Calculated properties

compound  symmetry  system  functional  remark  result
Si36N22C28H54 model of a-SiCN:H at 39 at% H  -  one He atom, bottleneck ring of one model cell (13 Si, 10 C, 3 N), center-to-nearest-atom distance 1.98 Å in the undisturbed glass, minimum contact distance 2.04 Å (He···H)  PBE0-D3(BJ) on r2SCAN+rVV10 geometries  not checked against measurements; the glass is a bond-switching model  permeation barrier (highest point on the lowest-barrier path through the glass, relative to the free gas) 0.11 eV; migration barrier from the lowest-energy site to the highest saddle point on the most favorable path through the glass 0.16 eV
O2_ads → 2 O_ads on Ru(0001) (C2H5 precoverage = 2.9 nm⁻²)  -  A = 1.02 nm²  harmonic transition-state theory on RPBE//rev-vdW-DF2  an adsorbed state may be short-lived; it may split as it lands; the layer rearranges into a higher form than its reference, and a lower one may exist; the search may have missed a lower arrangement of the layer; no saddle, as the path falls straight to the products  decadic logarithm of the forward rate coefficient in s⁻¹ at 200 °C 10.8; decadic logarithm of the forward rate coefficient in s⁻¹ at 300 °C 11.3; decadic logarithm of the forward rate coefficient in s⁻¹ at 400 °C 11.6
polar Pca2₁ phase of HfO2 with 6.25 cat.% Si  -  (001) layer under equibiaxial strain of -1%, one Hf30Si2O64 special quasi-random cell, domain-wall-free polarization reversal through the tetragonal phase  r2SCAN+rVV10  the tetragonal structure is distorted  mean displacement of the anion sublattice relative to the cation sublattice 0.490 Å; effective charge per anion over the polarization reversal path -1.95 e
reaction in water of the HF2⁻ anion with the silicon nitride model compound Si(NH2)3-N(SiH3)2 to break the Si–N bond  -  associative pathway, 3 additional explicit waters, etchant concentration 1 mol/L  DLPNO-CCSD(T)/CBS//B3LYP-D4 plus ωB97M-V/SMD solvation  this method missed its lab check  G(reactant complex) − G(separated reactants) at 25 °C 30.6 kJ mol⁻¹; Gibbs free energy of the first transition state (Si-F bond formation) relative to the separated reactants at 25 °C 46.9 kJ mol⁻¹; Gibbs free energy change for forming the intermediate adduct from the separated reactants at 25 °C -7.7 kJ mol⁻¹; Gibbs free energy of TS2 (Si–N bond cleavage with H transfer) relative to the separated reactants at 25 °C 80.1 kJ mol⁻¹; Gibbs free energy of the product complex relative to the separated reactants at 25 °C -30.3 kJ mol⁻¹
Pca2_1 Hf0.5Zr0.5O2 (101) slab in vacuum (8 cation layers)  -  polar axis c, Hf and Zr in alternate planes, at -3% biaxial strain, bare, faces named by its polarization as cut  HSE06 on r2SCAN+rVV10 geometries  not checked against measurements; the film left that phase as it relaxed, and what it became depends on the search  (E_slab − N·E_bulk)/(2A), with E_bulk at the same strain as the slab 1.620 J m⁻²; energy relative to the unstrained bulk monoclinic (P21/c) phase 582.6 meV per cation; vacuum level difference between the polar faces (positive minus negative) -0.21 eV
bare Mo(110)  -  O atom (bonded to H and C, and to Mo of the surface) of intact adsorbed tBuCOOH, coverage 0.89 per nm²  PBEsol ΔSCF on r2SCAN+rVV10 geometries  not checked against measurements  core-level O 1s binding-energy shift (relative to O bonded to H and C in gaseous tBuCOOH, after adding the adsorbate-free surface's work function) -1.61 eV
Pd  Fm-3m  interstitial S, under 1 bar of S2, if no compound forms  r2SCAN+rVV10 on rescaled r2SCAN geometries  not checked against measurements; run without spin, though r2SCAN would give the crystal moments  base-10 logarithm of the solid solubility of sulfur at 800 °C in atoms per matrix atom -2.6
SiFCH3* → CH3* + SiF* on Si-terminated tetragonal MoSi2(112)  -  -  r2SCAN+rVV10//rev-vdW-DF2  the same calculation in rev-vdW-DF2 missed its lab check  activation energy from the adsorbed reactant 1.17 eV
amorphous In-Ga-Zn oxide (In:Ga:Zn = 2:2:1)  -  In atom (bonded to 6 O; 2.90 Å from the defect) at interstitial H (charge +1; as a hydroxyl; nearest metals Zn at 2.5 Å, Zn at 2.7 Å, Ga at 2.8 Å, In at 2.8 Å and In at 2.9 Å)  DFT (r2SCAN)  such values missed their lab check, which had only other elements; a learned potential made the glass  ¹¹⁵In NMR quadrupolar coupling parameter C_Q -242 MHz; quadrupolar asymmetry 0.03
bare GaN(10-10)  -  etch step CHF3(g) → CF2 (near the surface, with no covalent bond to it) + F (on 1 Ga) + H (on 1 N) (CHF3 breaking its C-F bond), 0.99 nm² cell  r2SCAN+rVV10  -  ZPE correction to the activation energy from the adsorbed state -0.19 eV; ZPE correction to the transition-state energy relative to the separated reactants -0.17 eV; change in zero-point energy upon adsorption, before reaction 0.02 eV; zero-point term in the energy of reaction, referenced to the separated reactants -0.08 eV
Ia-3 phase of In2O3 with silicon incorporated at 3.12% of its indium sites (9.5×10²⁰ dopants per cm³)  -  neutral dopant in a periodic supercell, site coordinated by 6 O, undoped r2SCAN lattice parameters, site symmetry -3, without SOC  DFT (r2SCAN)  the same calculation in HSE06 missed its lab check; another form is close in energy, and other methods may prefer it  calculated host band gap change from the same number of free electrons alone (jellium countercharge, no dopant atoms) -0.020 eV; blue shift of the absorption edge of the undoped host at the same electron concentration in jellium 1.206 eV; optical effective mass of the undoped host with the same number of electrons added in a jellium background 0.388 m_e; Drude plasma frequency of the pristine host with the same electron concentration and a uniform compensating background 1.84 eV
gas-phase reaction Ge(NH2)2(NMe2)2 → Ge(NH2)2(NMe2) + NMe2  -  -  a collision-limit estimate on PBE0-D3(BJ)  not checked against measurements  log10 of the upper-bound first-order rate constant (s⁻¹) in the high-pressure limit at 200 °C -11.1; log10 of the upper-bound first-order rate constant (s⁻¹) in the high-pressure limit at 300 °C -5.6; log10 of the upper-bound first-order rate constant (s⁻¹) in the high-pressure limit at 400 °C -1.7
Ca3Tl5  Cmcm  r2SCAN structure, axes b < a < c  PBEsol + Boltzmann transport with a constant relaxation time  the same calculation in r2SCAN missed its lab check on Hall coefficients for a constant mean free path; a component's sign depends on the scattering that is assumed  ordinary low-field Hall coefficient RH for B ∥ a at 295 K (negative for electrons) -4.03 ×10⁻¹⁰ m³/C; ordinary RH (B ∥ b, B → 0, 295 K) 3.54 ×10⁻¹⁰ m³/C; low-field ordinary Hall coefficient RH at 295 K for B ∥ c -1.35 ×10⁻¹⁰ m³/C; ordinary Hall effect (OHE) coefficient averaged over orientations at 295 K (weak field, negative for electrons) -0.612 ×10⁻¹⁰ m³/C
additional O atom in a-Ru37Ta37N26  -  averaged over structural models  DFT (r2SCAN)  not checked against measurements; an unconverged hop may be higher; a learned potential made the glass  zero-point correction to the activation energy of permeation (from triplet O2 gas) 0.02 eV; zero-point correction to the activation energy of diffusion -0.02 eV
F/RuSi(110) with mixed Ru/Si termination (CsCl-type)  -  A = 0.97 nm²  RPBE//rev-vdW-DF2  not checked against measurements; the surface itself rearranges; at best metastable in rev-vdW-DF2; lies above a mixture of thinner and denser layers in rev-vdW-DF2; may be far too high, as forms that rebuild the surface were set aside  E_f per adsorbate at 14.4 nm⁻² (average, referenced to F2(g)) -2.81 eV; E_f per adsorbate at 15.4 nm⁻² (average, referenced to F2(g)) -2.84 eV
beta-Si3N4  P63/m  native N interstitial, charge -2, spin 1/2, about C1 symmetry, nucleus: Si with 5 N at 1.77 to 1.86 Å, 1.79 Å from the atom with the most spin  PBEsol on HSE06 geometries  this charge is never the stable one  Voronoi spin population of the atom 0.005 electrons